## RuAl (space group Pm-3m), (6 5 -1) surface plane, unreconstructed, vicinal to (110)
GGA-PBEsol results
remark: not checked against measurements
work function Φ: 4.8 eV

## Al(223) surface (space group Fm-3m), unreconstructed, vicinal to (111)
GGA-PBEsol results
remark: not checked against measurements
work function Φ: 4.2 eV
experiment: Al (Fm-3m): work function 4.1 eV (typical value)

## NbAl3(103) surface (space group I4/mmm), outer planes as cut: Al/Al/Al/Nb at depths of 0.0/0.6/1.2/1.7 Å, axes: 3.8 × 3.8 × 8.6 Å
optB88-vdW//rev-vdW-DF2 results
remark: not checked against measurements
work function Φ: 4.0 eV

## Pt2Si(110) surface (space group I4/mmm), outer planes as cut: Pt2/Si/Pt2/Si at depths of 0.0/1.4/2.8/4.2 Å, axes: 4.0 × 4.0 × 6.0 Å
RPBE//rev-vdW-DF2 results
remark: not checked against measurements
work function Φ: 5.1 eV
experiment: Pt2Si (I4/mmm): work function 5.6 eV (approximate mid-value of reported values)

## TiSi(100) surface (space group Pnma), outer planes as cut: Si/Si/Ti/Ti at depths of 0.0/0.6/1.4/2.4 Å, axes: 6.5 × 3.6 × 5.0 Å
r2SCAN+rVV10//rev-vdW-DF2 results
remark: not checked against measurements
work function Φ: 5.0 eV

## RhAl(110) surface (space group Pm-3m)
r2SCAN+rVV10//rev-vdW-DF2 results
remark: not checked against measurements
work function Φ: 5.0 eV

## Rh2Si(102) surface (space group Pnma), outer planes as cut: Rh/Rh/Rh/Si at depths of 0.0/0.4/0.9/1.1 Å, axes: 5.5 × 3.9 × 7.4 Å
rev-vdW-DF2 results
remark: not checked against measurements
work function Φ: 4.9 eV

## VAl3(101) surface (space group I4/mmm), outer planes as cut: V/Al/Al/Al at depths of 0.0/0.9/1.7/2.6 Å, axes: 3.8 × 3.8 × 8.3 Å
rev-vdW-DF2 results
remark: not checked against measurements
work function Φ: 3.9 eV

## Ru(0001) with a 0.25 ML nitrogen adlayer
r2SCAN+rVV10 results
remark: the slab's magnetism may be an artefact; the added element's arrangement is assumed
work function Φ: 5.4 eV

## Ta(110) with Si in a quarter of its top layer
GGA-PBEsol results
remark: the added element's arrangement is assumed
work function Φ: 4.4 eV

## Ta/Cu(111) surface alloy with 0.25 ML Ta in the top layer
r2SCAN+rVV10 results
remark: the added element's arrangement is assumed
work function Φ: 4.5 eV

## Rh (space group Fm-3m), (354) surface, unreconstructed, vicinal to (111)
GGA-PBEsol results
remark: not checked against measurements
work function Φ: 5.0 eV
experiment: Rh (fcc, Fm-3m): work function 4.8 eV (photoelectric)